Calculated properties

With DFT-PBE, we obtain for BaSrTi2O6 (Imm2, No. 44) (+2.4% equibiaxial strain in (010)) a longest distance from Ba to its first shell of neighbours of 3.098 Å and a strain normal to the (010) plane of -1.557 %.

With DFT-PBE, we obtain for Ba2SrTi3O9 (Pmm2, No. 25) ([010] axis strained uniaxially by -1%) a longest distance from Ba to its first shell of neighbours of 2.979 Å and a mean transverse strain of 0.490 %.